Computed values

When O3 adsorbed on hydroxylated m-HfO2(-111), 2.3 terminal + 2.3 bridging OH nm⁻² (coverage 0.76 per nm², intact) is calculated with ωB97M-V//r2SCAN+rVV10 (remark: not checked against measurements), the adsorption energy (negative if bound) is -0.45 eV.
When Si2Cl6 adsorbed on Mo(110), with half a layer of O in threefold hollows (2×1) (coverage 0.89 per nm², intact) is calculated with rev-vdW-DF2 (remark: not checked against measurements; at best metastable, as a reacted form is lower in r2SCAN+rVV10), the adsorption energy (negative if bound) is -0.63 eV.
When CoCp(CO)2 adsorbed on Si(100)-(2×1), with one NH2 and one H on each dimer, and every NH2 on the same side of the row (coverage 0.85 per nm², intact) is calculated with r2SCAN+rVV10 (remark: not checked against measurements), the adsorption energy (negative if bound) is -0.59 eV.
We ran rev-vdW-DF2 on SiMe3(NEt2) adsorbed on bare RuO2(110) (coverage 0.85 per nm², intact) (remark: the same calculation in r2SCAN+rVV10 missed its lab check; at best metastable, as a reacted form is lower in r2SCAN+rVV10) and found that its adsorption energy (negative if bound) is -1.44 eV.
When atomic F adsorbed on amorphous InGaZnO4 with 6.9 OH per nm² (coverage 0.86 per nm²) is calculated with ωB97M-V//r2SCAN+rVV10 (remark: not checked against measurements; one small patch, and a learned potential made the glass; the surface is metastable, as it has a lower form), the adsorption energy (negative if bound) is -1.89 eV and the adsorption energy (against half a free F2 molecule) is -1.07 eV.
When SiH4 adsorbed on bare rutile TiO2(110) (coverage 0.87 per nm², intact) is calculated with RPA@PBEsol//r2SCAN+rVV10 (remark: not checked against measurements; depends on the slab's thickness; at best metastable, as a reacted form is lower in r2SCAN+rVV10), the adsorption energy (negative if bound) is -0.36 eV.
When NHCHCHNH on the mixed aluminum/nickel-terminated NiAl (110) surface is calculated with RPBE//rev-vdW-DF2 (remark: the same calculation in rev-vdW-DF2 missed its lab check), the adsorption energy (negative if bound) is -0.80 eV and the formation energy (against NH3(g), CH4(g) and H2(g)) is 4.23 eV.
We ran RPBE//rev-vdW-DF2 on atomic Cl adsorbed on Rh(211) precovered with 5.6 CO per nm² (1.07 nm² cell) (remark: the same calculation in rev-vdW-DF2 missed its lab check on clean surfaces) and found that its adsorption energy (negative if bound) is -2.57 eV and its change in adsorption energy from the clean surface (positive if weaker) is 0.83 eV.
We ran ωB97M-V//r2SCAN+rVV10 on H2S on H-terminated Ge(110), all top-layer Ge dangling bonds capped by H (coverage 0.74 per nm², intact) (remark: not checked against measurements) and found that its adsorption energy (negative if bound) is -0.17 eV.
When Ta(NMe2)5 adsorbed on amorphous Al2O3 with 7.2 OH per nm² (coverage 0.45 per nm², intact) is calculated with RPBE-D3//r2SCAN+rVV10 (remark: not checked against measurements; partly dissociated, with a bond stretched by over 18%; one small patch, and a learned potential made the glass; the surface is metastable, as it has a lower form; at best metastable, as a reacted form is lower in r2SCAN+rVV10; a bond of the surface opens), the adsorption energy (negative if bound) is -1.40 eV.
When GeH4-adsorbed hydroxylated bixbyite Y2O3 (111) surface, 3.1 bridging OH groups/nm² (coverage 0.52 per nm², intact) is calculated with ωB97M-V//r2SCAN+rVV10 (remark: not checked against measurements), the adsorption energy (negative if bound) is -0.43 eV.
When ZnCl2 adsorbed on hydroxylated α-cristobalite SiO2(101) with 4.9 single Si–OH groups per nm² (coverage 0.61 per nm², intact) is calculated with ωB97M-V//r2SCAN+rVV10 (remark: the same calculation in r2SCAN+rVV10 missed its lab check), the adsorption energy (negative if bound) is -1.30 eV.
When EtNH2 adsorbed on a free monolayer of MoS2 (coverage 0.72 per nm², intact) is calculated with r2SCAN+rVV10 (remark: not checked against measurements), the adsorption energy (negative if bound) is -0.32 eV.
When Si(nPr)(OMe)3 adsorbed on β-Si3N4(0001) with 6.0 F and 6.0 NH per nm² (coverage 0.67 per nm², intact) is calculated with HSE06-D3//r2SCAN+rVV10 (remark: not checked against measurements), the adsorption energy (negative if bound) is -0.84 eV.
When Cu(dmap)2 adsorbed on Cu(111) (dmap: 1-dimethylamino-2-propoxide) is calculated with RPBE//rev-vdW-DF2 (remark: the same calculation in rev-vdW-DF2 missed its lab check), the adsorption energy (negative if bound) is 0.02 eV and the formation energy (against Cu(s), CH4(g), H2O(g), NH3(g) and H2(g)) is 13.12 eV.
When CH3CHNCH3 adsorbed on Si-terminated IrSi(011) (axes b < a < c) is calculated with r2SCAN+rVV10//rev-vdW-DF2 (remark: the same calculation in rev-vdW-DF2 missed its lab check), the adsorption energy (negative if bound) is -1.97 eV and the formation energy (against CH4(g), NH3(g) and H2(g)) is 1.94 eV.
When cyclo-CH(CH2CH3)CH2CH2CH2CH2 adsorbed on Ru(10-15) is calculated with rev-vdW-DF2 (remark: this method missed its lab check), the adsorption energy (negative if bound) is -1.06 eV and the formation energy (against CH4(g) and H2(g)) is 3.57 eV.
When HCl adsorbed on Ir(111), with a quarter layer of O in fcc hollows (2×2) (coverage 0.98 per nm², intact) is calculated with vdW-DF2 (remark: not checked against measurements; at best metastable, as a reacted form is lower in r2SCAN+rVV10), the adsorption energy (negative if bound) is -0.30 eV.
When HI on Si-terminated HfSi(210) (b < c < a setting) is calculated with RPBE//rev-vdW-DF2 (remark: the same calculation in rev-vdW-DF2 missed its lab check), the adsorption energy (negative if bound) is -0.27 eV.
When Mo(NtBu)2(NMe2)2 adsorbed on hydroxylated monoclinic ZrO2(-111), with 4.5 bridging OH per nm² (coverage 0.56 per nm², intact) is calculated with rev-vdW-DF2//r2SCAN+rVV10 (remark: not checked against measurements; a bond of the surface opens), the adsorption energy (negative if bound) is -1.59 eV.
When atomic O adsorbed on TiN(111), with a full layer of NH in the places of the next N (coverage 1.08 per nm²) is calculated with rev-vdW-DF2 (remark: not checked against measurements; an idealized termination; a bond of the surface opens), the adsorption energy (negative if bound) is -5.11 eV and the adsorption energy (against half a free O2 molecule) is -2.02 eV.
When AlHCl2 on the mixed aluminum/scandium-terminated Al3Sc (111) surface is calculated with rev-vdW-DF2 (remark: this method missed its lab check), the adsorption energy (negative if bound) is -1.71 eV and the formation energy (against Al(s), HCl(g) and H2(g)) is -3.37 eV.
We ran RPA@PBEsol//r2SCAN+rVV10 on HfCl4 adsorbate on a clean AlN(10-10) substrate (coverage 1.08 per nm², intact) (remark: not checked against measurements) and found that its adsorption energy (negative if bound) is -4.77 eV.
When NiCp(NO) adsorbed on Ni/Si-terminated NiSi(111) is calculated with rev-vdW-DF2 (remark: this method missed its lab check), the adsorption energy (negative if bound) is -2.77 eV and the formation energy (against Ni(s), CH4(g), NH3(g), H2O(g) and H2(g)) is 6.42 eV.